{"formula": "O6 Rb2 Se2 Sr1", "sg": "R-3m", "xc": "r2SCAN+rVV10", "density [g/cc]": 3.15, "formation energy ΔE_cp relative to the most competing phases [meV/atom]": 63, "E_coh [eV/atom]": 4.16}